Calculated properties

crystal & theory & remark & minimum adatom–Ge distance in the ground-state adsorption geometry [angstrom] & z_ad − z_top(clean) at the lowest-energy site [angstrom] & q_Bader at the most stable adsorption site [e] & abs(μ_spin) on the adatom (Hirshfeld, lowest site) [Bohr magnetons] \\
\hline
single Ir adatom on clean Ge(100)-p(2×2) with buckled dimers & r2SCAN+rVV10 & a lower site may have been missed; the adatom is metastable, as it's lower once it enters or rearranges the surface & 2.28 & 0.09 & -0.74 & 0.02 \\